orthorhombic boron nitride (BN) (Fmm2), -2.4% uniaxial strain along [100] by DFT-LDA => calculated E$_{g}$ 3.24 eV; vs experimental value: unstrained BN (hexagonal, P63/mmc): band gap 5.8 eV (298 K)